Calculated properties

According to r²SCAN, InAgSeS (I2$_{1}$2$_{1}$2$_{1}$, No. 24) has a conduction-band effective mass of 0.10 m_e. According to PBEsol+D3(BJ), InNaTe$_{2}$ (I4/mcm, No. 140) (pressurized to 1 GPa) has a conduction-band effective mass of 0.23 m_e. At the PBEsol level, TlPbI$_{3}$ (thallium lead triiodide) (Cmcm, No. 63) (strained +1.5% in shear between [001] and [100]) shows a conduction-band effective mass of 0.35 m_e. At the PBEsol level, ordered CdSe$_{0.75}$Te$_{0.25}$ (Cm, No. 8) (remark: doubtful: the gap is so narrow that the bands may be inverted) shows a conduction-band effective mass of 0.04 m_e.